Q: What does PET-MAD-S 1.6 (machine-learned potential) give for Y3CdAl3Ge2 (P-62m, #189)?
A: The bulk modulus is 75 GPa.

Q: What does GFN1-xTB (tight binding) give for Al2PAs (R-3m, #166)?
A: The bulk modulus is 53 GPa.

Q: What does PBEsol give for Co4Ni2Al3In3 (I4/mmm, #139)?
A: The bulk modulus is 163 GPa.

Task: estimate the PET-OMat-S (machine-learned potential) result for Ta3MoV2C6 (P4mm).
Answer: bulk modulus 300 GPa